Computed values

| Compound | Space group | System | Method | Magnetization M [μ_B/atom] |
|---|---|---|---|---|
| monoclinic Na₄NiV₂O₆ | C2/m, no. 12 | - | PBE+U | 0.00 |
| orthorhombic FeCoNi₂ | Pmm2, no. 25 | uniaxial [001] strain of +1% | LDA | 1.36 |
| V3PtSi4 | Pm | - | PBEsol | 0.09 |
| GdPd4B4 | P42/nmc | - | PBE+U | 0.80 |